compound; symmetry; case; theory; result; experimental value
La8Ge3Se5; R-3m; neutral Ge vacancy, 32-atom cell; r²SCAN; "mean outward displacement of first-shell atoms from the defect site 0.050 Å; largest host-atom relaxation distance 0.072 Å"; -
M-YNbO4; -; Gd_{Nb} defect, 1 in 4; SevenNet-l3i5 (machine-learned potential); energy of substitution 3.06 eV; -
LaGe2TaO8; I-4, No. 82; Sr_{La} defect, 1 in 4; r²SCAN; "lattice constant a 4.927 Å; cell parameter along the c axis 11.17 Å; average nearest-neighbor distance at the 8-coordinate dopant site 2.462 Å; relative change in volume per atom -0.063 %"; -
chalcopyrite AgGaS2; I-42d, No. 122; B_{Ga} defect, 12.5% B; DD-PBE0; "calculated maximum gap around the Fermi energy 2.392 eV; calculated energy gap between occupied and unoccupied states 2.392 eV"; undoped AgGaS2 (I-42d): band gap = 2.7 eV (300 K, thermal gap)